DFT results

intermetallic Sr₂PtZn [P2₁/m] by DFT (r2SCAN) => average nearest-neighbor distance at the 2-coordinate Pt site 2.574 Å